Calculated properties

DFT-r2SCAN gives W2CrFeN4 (space group P2_1/m, monoclinic) a calculated band gap Eg of 0.00 eV.

DFT-HSE06 gives TiSe3O8 (space group Ia-3) a calculated band gap Eg of 3.99 eV.

DFT-r2SCAN gives Co3Ru (space group P-6m2) a total magnetic moment per atom of 0.00 μ_B/atom.

DFT-r2SCAN predicts that mercurous molybdate (space group C2/c, monoclinic) has a calculated EP at the smallest direct gap of 1.74 eV.

Meep, on r2SCAN with the gap of HSE06 predicts that GaBa2LiP2H2 (space group P-4m2, tetragonal) has a polarization extinction ratio (PER) of the wire grid at 248 nm of 36.6 dB and a TM transmittance of the wire-grid polarizer at 248 nm of 43 %.

DFT-PBEsol predicts that CdAg2Pt3H2 (space group P4/mmm, tetragonal) has a formation energy of -0.02 eV/atom.

r2SCAN with independent particles and HSE06's gap, where absorption reaches 1 per μm predicts that Sn3Zn2Te5 (space group R3m, rhombohedral) (remark: by direct transitions alone, 0.38 eV above the indirect gap) has a threshold energy hν for an absorption coefficient of 1 per micron of 1.04 eV.

DFT-HSE06 predicts that Al3Ca2O6 (space group P6_3mc, hexagonal) has a formation energy of -2.95 eV/atom.

Boltzmann transport with scattering in proportion to the density of states (r2SCAN's bands fitted to HSE06's, with spin-orbit coupling) predicts that GaZn2HgCu3SiTe8 (space group P-4, tetragonal) (temperature: 600, bands: hse06, doping: 19) has a thermopower at n = 10¹⁹ cm⁻³ and T = 600 K with a scattering rate proportional to the density of states of -133 μV/K and a S (p = 10¹⁹ cm⁻³, T = 600 K, 1/τ ∝ DOS) of 282 μV/K.

DFT-r2SCAN gives IrSc6O12 (space group R-3, rhombohedral) a lowest optic-mode frequency ω_opt,min of 144 1/cm.

G0W0 from r2SCAN predicts that Ga2SbAs (space group Pna21) (start: r²SCAN, carriers: holes) has a hole mass mh at the G_0W_0 level (min. over directions) of 0.19 m0, a one-shot GW effective mass of holes in the heaviest direction of 0.79 m0, an assured hole density-of-states effective mass (G0W0) of 0.28 m0, a G0W0 Fermi surface complexity factor for holes of 1.0 and an assured hole complexity factor (G0W0) of 1.0.

DFT-r2SCAN predicts that Pd3B2(01-12) surface (space group R-3c, rhombohedral) has an E_surf of 1.33 J m-2.